{"compound": "gaseous TeS2", "system": "name: tellurium disulfide", "method": "ωB97M-V//ωB97X-D3(BJ)", "S 3p share of the orbital emptied by vertical ionization [%]": 95, "root-mean-square radius of the orbital emptied by vertical ionization [Å]": 1.7}
{"compound": "gaseous S2F2", "system": "name: disulfur difluoride", "method": "ωB97M-V//ωB97X-D3(BJ)", "S 3p share of the orbital emptied by vertical ionization [%]": 74, "F 2p share of the orbital emptied by vertical ionization [%]": 19, "root-mean-square radius of the orbital emptied by vertical ionization [Å]": 1.6}
{"compound": "gaseous IrS3", "system": "name: iridium trisulfide", "method": "ωB97M-V//ωB97X-D3(BJ)", "remark": "spin-contaminated", "S 3p share of the orbital emptied by vertical ionization [%]": 71, "Ir 5d share of the orbital emptied by vertical ionization [%]": 29, "root-mean-square radius of the orbital emptied by vertical ionization [Å]": 2.0}
{"compound": "gaseous ZrCl3(SMe)", "system": "name: trichloro(methanethiolato)zirconium", "method": "ωB97M-V//ωB97X-D3(BJ)", "S 3p share of the orbital emptied by vertical ionization [%]": 78, "Zr 4d share of the orbital emptied by vertical ionization [%]": 8, "Cl 3p share of the orbital emptied by vertical ionization [%]": 6, "H 1s share of the orbital emptied by vertical ionization [%]": 5, "root-mean-square radius of the orbital emptied by vertical ionization [Å]": 1.7}
{"compound": "gaseous GaMe2(SMe)", "system": "name: (methanethiolato)dimethylgallium", "method": "ωB97M-V//ωB97X-D3(BJ)", "S 3p share of the orbital emptied by vertical ionization [%]": 85, "Ga 4p share of the orbital emptied by vertical ionization [%]": 6, "H 1s share of the orbital emptied by vertical ionization [%]": 6, "root-mean-square radius of the orbital emptied by vertical ionization [Å]": 1.5}
{"compound": "gaseous NiCl2(SMe2)", "system": "name: dichloro(dimethyl sulfide)nickel", "method": "ωB97M-V//ωB97X-D3(BJ)", "remark": "spin-contaminated", "S 3p share of the orbital emptied by vertical ionization [%]": 48, "Cl 3p share of the orbital emptied by vertical ionization [%]": 31, "Ni 3d share of the orbital emptied by vertical ionization [%]": 13, "H 1s share of the orbital emptied by vertical ionization [%]": 5, "root-mean-square radius of the orbital emptied by vertical ionization [Å]": 2.2}
{"compound": "gaseous ReS", "system": "name: rhenium monosulfide", "method": "ωB97M-V//ωB97X-D3(BJ)", "remark": "a ground state's spin is unsure", "S 3p share of the orbital emptied by vertical ionization [%]": 71, "Re 5d share of the orbital emptied by vertical ionization [%]": 22, "share of the orbital emptied by vertical ionization that lies outside the free atoms' occupied shells [%]": 6, "root-mean-square radius of the orbital emptied by vertical ionization [Å]": 1.8}
{"compound": "gaseous In(SH)2", "system": "name: bis(sulfanyl)indium", "method": "ωB97M-V//ωB97X-D3(BJ)", "S 3p share of the orbital emptied by vertical ionization [%]": 37, "In 5s share of the orbital emptied by vertical ionization [%]": 34, "In 5p share of the orbital emptied by vertical ionization [%]": 23, "share of the orbital emptied by vertical ionization that lies outside the free atoms' occupied shells [%]": 6, "root-mean-square radius of the orbital emptied by vertical ionization [Å]": 2.2}
{"compound": "gaseous H2S", "system": "name: hydrogen sulfide", "method": "ωB97M-V//ωB97X-D3(BJ)", "S 3p share of the orbital emptied by vertical ionization [%]": 100, "root-mean-square radius of the orbital emptied by vertical ionization [Å]": 1.2}
{"compound": "gaseous SiS", "system": "name: silicon monosulfide", "method": "ωB97M-V//ωB97X-D3(BJ)", "S 3p share of the orbital emptied by vertical ionization [%]": 41, "Si 3p share of the orbital emptied by vertical ionization [%]": 28, "Si 3s share of the orbital emptied by vertical ionization [%]": 25, "share of the orbital emptied by vertical ionization that lies outside the free atoms' occupied shells [%]": 5, "root-mean-square radius of the orbital emptied by vertical ionization [Å]": 1.8}
{"compound": "gaseous CdS", "system": "name: cadmium monosulfide", "method": "ωB97M-V//ωB97X-D3(BJ)", "S 3p share of the orbital emptied by vertical ionization [%]": 96, "root-mean-square radius of the orbital emptied by vertical ionization [Å]": 1.4}
{"compound": "gaseous WF5(SH)", "system": "name: pentafluoro(sulfanyl)tungsten", "method": "ωB97M-V//ωB97X-D3(BJ)", "S 3p share of the orbital emptied by vertical ionization [%]": 80, "F 2p share of the orbital emptied by vertical ionization [%]": 9, "W 5d share of the orbital emptied by vertical ionization [%]": 9, "root-mean-square radius of the orbital emptied by vertical ionization [Å]": 1.5}
{"compound": "gaseous SH(OiPr)", "system": "name: hydrido(isopropoxo)sulfur", "method": "ωB97M-V//ωB97X-D3(BJ)", "S 3p share of the orbital emptied by vertical ionization [%]": 84, "O 2p share of the orbital emptied by vertical ionization [%]": 11, "root-mean-square radius of the orbital emptied by vertical ionization [Å]": 1.4}
{"compound": "gaseous GeCl3(SMe)", "system": "name: trichloro(methanethiolato)germane", "method": "ωB97M-V//ωB97X-D3(BJ)", "S 3p share of the orbital emptied by vertical ionization [%]": 86, "Cl 3p share of the orbital emptied by vertical ionization [%]": 5, "H 1s share of the orbital emptied by vertical ionization [%]": 5, "root-mean-square radius of the orbital emptied by vertical ionization [Å]": 1.6}
{"compound": "gaseous S(OH)", "system": "name: hydroxosulfur", "method": "ωB97M-V//ωB97X-D3(BJ)", "S 3p share of the orbital emptied by vertical ionization [%]": 91, "O 2p share of the orbital emptied by vertical ionization [%]": 7, "root-mean-square radius of the orbital emptied by vertical ionization [Å]": 1.3}
{"compound": "gaseous CuS", "system": "name: copper monosulfide", "method": "ωB97M-V//ωB97X-D3(BJ)", "S 3p share of the orbital emptied by vertical ionization [%]": 91, "Cu 3d share of the orbital emptied by vertical ionization [%]": 7, "root-mean-square radius of the orbital emptied by vertical ionization [Å]": 1.4}
{"compound": "gaseous ScCl3(SMe2)", "system": "name: trichloro(dimethyl sulfide)scandium", "method": "ωB97M-V//ωB97X-D3(BJ)", "S 3p share of the orbital emptied by vertical ionization [%]": 74, "H 1s share of the orbital emptied by vertical ionization [%]": 10, "Sc 3d share of the orbital emptied by vertical ionization [%]": 4, "root-mean-square radius of the orbital emptied by vertical ionization [Å]": 1.7}
{"compound": "gaseous AlMe2(SMe)", "system": "name: (methanethiolato)dimethylaluminium", "method": "ωB97M-V//ωB97X-D3(BJ)", "S 3p share of the orbital emptied by vertical ionization [%]": 85, "Al 3p share of the orbital emptied by vertical ionization [%]": 6, "H 1s share of the orbital emptied by vertical ionization [%]": 6, "root-mean-square radius of the orbital emptied by vertical ionization [Å]": 1.5}
{"compound": "gaseous ZnH(SH)", "system": "name: hydrido(sulfanyl)zinc", "method": "ωB97M-V//ωB97X-D3(BJ)", "S 3p share of the orbital emptied by vertical ionization [%]": 97, "root-mean-square radius of the orbital emptied by vertical ionization [Å]": 1.3}
{"compound": "gaseous Nb(SH)5", "system": "name: pentakis(sulfanyl)niobium", "method": "ωB97M-V//ωB97X-D3(BJ)", "S 3p share of the orbital emptied by vertical ionization [%]": 97, "root-mean-square radius of the orbital emptied by vertical ionization [Å]": 2.3}
{"compound": "gaseous ZnH(SMe)", "system": "name: hydrido(methanethiolato)zinc", "method": "ωB97M-V//ωB97X-D3(BJ)", "S 3p share of the orbital emptied by vertical ionization [%]": 92, "H 1s share of the orbital emptied by vertical ionization [%]": 5, "root-mean-square radius of the orbital emptied by vertical ionization [Å]": 1.4}
{"compound": "gaseous Ta(SH)5", "system": "name: pentakis(sulfanyl)tantalum", "method": "ωB97M-V//ωB97X-D3(BJ)", "S 3p share of the orbital emptied by vertical ionization [%]": 98, "root-mean-square radius of the orbital emptied by vertical ionization [Å]": 2.6}
{"compound": "gaseous In(SH)", "system": "name: (sulfanyl)indium", "method": "ωB97M-V//ωB97X-D3(BJ)", "S 3p share of the orbital emptied by vertical ionization [%]": 51, "In 5s share of the orbital emptied by vertical ionization [%]": 30, "In 5p share of the orbital emptied by vertical ionization [%]": 14, "share of the orbital emptied by vertical ionization that lies outside the free atoms' occupied shells [%]": 4, "root-mean-square radius of the orbital emptied by vertical ionization [Å]": 2.1}
{"compound": "gaseous AlCl3(SMe2)", "system": "name: trichloro(dimethyl sulfide)aluminium", "method": "ωB97M-V//ωB97X-D3(BJ)", "S 3p share of the orbital emptied by vertical ionization [%]": 56, "Cl 3p share of the orbital emptied by vertical ionization [%]": 32, "H 1s share of the orbital emptied by vertical ionization [%]": 7, "root-mean-square radius of the orbital emptied by vertical ionization [Å]": 2.2}
{"compound": "gaseous InCl2(SMe)", "system": "name: dichloro(methanethiolato)indium", "method": "ωB97M-V//ωB97X-D3(BJ)", "S 3p share of the orbital emptied by vertical ionization [%]": 87, "H 1s share of the orbital emptied by vertical ionization [%]": 5, "root-mean-square radius of the orbital emptied by vertical ionization [Å]": 1.5}
{"compound": "gaseous SnCl3(SMe)", "system": "name: trichloro(methanethiolato)tin", "method": "ωB97M-V//ωB97X-D3(BJ)", "S 3p share of the orbital emptied by vertical ionization [%]": 88, "H 1s share of the orbital emptied by vertical ionization [%]": 5, "root-mean-square radius of the orbital emptied by vertical ionization [Å]": 1.5}
{"compound": "gaseous S(OH)(OiPr)", "system": "name: hydroxo(isopropoxo)sulfur", "method": "ωB97M-V//ωB97X-D3(BJ)", "S 3p share of the orbital emptied by vertical ionization [%]": 78, "O 2p share of the orbital emptied by vertical ionization [%]": 15, "root-mean-square radius of the orbital emptied by vertical ionization [Å]": 1.5}
{"compound": "gaseous CrS", "system": "name: chromium monosulfide", "method": "ωB97M-V//ωB97X-D3(BJ)", "remark": "spin-contaminated", "S 3p share of the orbital emptied by vertical ionization [%]": 76, "Cr 3d share of the orbital emptied by vertical ionization [%]": 20, "share of the orbital emptied by vertical ionization that lies outside the free atoms' occupied shells [%]": 4, "root-mean-square radius of the orbital emptied by vertical ionization [Å]": 1.7}
{"compound": "gaseous TiH3(SH)", "system": "name: trihydrido(sulfanyl)titanium", "method": "ωB97M-V//ωB97X-D3(BJ)", "S 3p share of the orbital emptied by vertical ionization [%]": 86, "Ti 3d share of the orbital emptied by vertical ionization [%]": 9, "root-mean-square radius of the orbital emptied by vertical ionization [Å]": 1.4}